## CuGa2Nb2Zn3 (Fmmm)
r2SCAN results
bulk modulus K: 145 GPa